First-principles data

Mn3Ga4 (R-3m), (10-11) surface, 3.5 Å film | HISS (remark: doubtful: it includes the strain energy of another functional's geometry) | E_surf: 0.8 J m⁻²
intermetallic NbRh (Pmma), Cd_Rh defect (site 1 of 2), sublattice concentration 1/12 | HSE06 | mean density of states in a window of roughly ±0.4 eV centred on EF: 0.677 states/eV per atom